{"formula": "O on Ti(0001)", "xc": "r2SCAN (VASP)", "energy of adsorption of oxygen at 1/4 ML surface coverage [eV]": -6.36, "ΔΦ at 1/4 ML [eV]": -0.18}
{"formula": "oxygen on a monolayer of Rh on Ir on Ag(111) at +2% strain", "xc": "BEEF-vdW (Quantum ESPRESSO)", "energy of adsorption of oxygen at 1/4 ML surface coverage [eV]": -3.59, "adsorption energy of oxygen on increasing the coverage from 1/4 to 1/2 ML [eV]": -2.83, "differential O adsorption energy from 1/2 to 1 ML [eV]": -1.59}